1. oxygen vacancy with incorporated nitrogen near the interface between amorphous SiO2 and the amorphous InGaZnO4 beneath it, 1.3 Å into the amorphous InGaZnO4 from interface 1: TASK (remark: one site in one model; shallow levels aren't counted; the passivant doesn't stay bonded at the defect; includes a wider rearrangement of the stack; a more oxidized form may be more stable) stable charge with the Fermi level at the VBM of amorphous InGaZnO4 5 e
2. N on O's site with added F near the interface of amorphous Al2O3 on amorphous InGaZnO4, 6.5 Å into the amorphous InGaZnO4 from interface 1: r2SCAN (remark: one site in one model; shallow levels aren't counted; includes a wider rearrangement of the stack; its depth differs with its charge) stable charge with the Fermi level at the VBM of amorphous InGaZnO4 6 e